{"formula": "Na₂KCsTe₂", "sg": "P4mm, no. 99", "xc": "GGA-PBEsol", "volume per atom [Å^3/atom]": 37}
{"formula": "SnSi₅N₈", "sg": "Pm, no. 6", "xc": "HSEsol+SOC", "volume per atom [Å^3/atom]": 11}
{"formula": "Cu₃AuY₂", "sg": "P4mm, no. 99", "xc": "PET-OMat-S (machine-learned potential)", "volume per atom [Å^3/atom]": 19}
{"formula": "Rh3Cd2Sb", "sg": "P-3m1", "xc": "r2SCAN+D3(BJ)-ATM+SOC", "volume per atom [Å^3/atom]": 16}
{"formula": "Ba2AlGa3Se8", "sg": "Pm", "xc": "PET-OMat-S (machine-learned potential)", "volume per atom [Å^3/atom]": 30}
{"formula": "RhP", "sg": "P63/mmc", "xc": "GGA-PBEsol", "volume per atom [Å^3/atom]": 14}
{"formula": "CaAu2In", "sg": "P4/mmm", "xc": "PET-OMAD-S (machine-learned potential)", "volume per atom [Å^3/atom]": 21}
{"formula": "rock-salt InSe", "case": "uniaxially strained by +2% along [001]", "xc": "r2SCAN-L", "volume per atom [Å^3/atom]": 26}
{"formula": "In₃Sc₂La", "sg": "P4/mmm, no. 123", "xc": "GGA-PBEsol", "volume per atom [Å^3/atom]": 24}
{"formula": "Cd2Zn2STe3", "sg": "Pmm2", "xc": "Stillinger-Weber (force field)", "volume per atom [Å^3/atom]": 29}
{"formula": "TiNiAg", "sg": "I4mm", "xc": "r²SCAN", "volume per atom [Å^3/atom]": 14}
{"formula": "ZnCa₂PAs", "sg": "Cmc2₁, no. 36", "xc": "GGA-PBEsol", "volume per atom [Å^3/atom]": 22}
{"formula": "chalcopyrite MgGeAs₂", "xc": "DFT-LDA", "volume per atom [Å^3/atom]": 24}
{"formula": "ZnPb₃S₃Te", "sg": "R3m, no. 160", "xc": "PBEsol+U", "volume per atom [Å^3/atom]": 27}
{"formula": "Sc2HfO", "sg": "P63/mmc", "xc": "r²SCAN", "volume per atom [Å^3/atom]": 17}
{"formula": "B4P2AsSb", "sg": "Amm2", "xc": "GGA-PBEsol", "volume per atom [Å^3/atom]": 14}
{"formula": "Zn₂MgS₂Se", "sg": "I-4m2, no. 119", "xc": "DFT-LDA", "volume per atom [Å^3/atom]": 21}
{"formula": "La3In2Ga", "sg": "P-3m1", "xc": "MACE-MPA-0 (machine-learned potential)", "volume per atom [Å^3/atom]": 30}
{"formula": "Ca₆SSe₃Te₂", "sg": "C2/m, no. 12", "xc": "GGA-PBEsol", "volume per atom [Å^3/atom]": 27}
{"formula": "Zn₂Si", "sg": "Fm-3m, no. 225", "case": "+2% (001) biaxial strain", "xc": "OFR2", "volume per atom [Å^3/atom]": 17}
{"formula": "CuHg2GaS4", "sg": "I-4", "xc": "HSE", "volume per atom [Å^3/atom]": 22}
{"formula": "Ag₂BeSiS₄", "sg": "I-4, no. 82", "xc": "r²SCAN", "volume per atom [Å^3/atom]": 19}
{"formula": "Cs₂GeCl₂Br₂", "sg": "I4/mmm, no. 139", "xc": "GGA-PBEsol", "volume per atom [Å^3/atom]": 35}
{"formula": "CuAg₄", "sg": "Fmmm, no. 69", "xc": "MACE-MPA-0 (machine-learned potential)", "volume per atom [Å^3/atom]": 17}